First-principles data

Formula & Case & Functional & Remark & 12 eV total electron ionisation (EI) cross-section [Å²] & 15 eV total electron ionisation (EI) cross-section [Å²] & 20 eV total electron ionisation (EI) cross-section [Å²] & 30 eV total electron ionisation (EI) cross-section [Å²] & 50 eV total electron ionisation (EI) cross-section [Å²] & 70 eV total electron ionisation (EI) cross-section [Å²] \\
\hline
gaseous ZnCl(OiPr) & name: chloro(isopropoxo)zinc & binary-encounter-Bethe (BEB) theory on G0W0 levels//ωB97X-D3(BJ) & not checked against measurements & 0.307 & 1.85 & 5.29 & 10.4 & 14.9 & 16.1 \\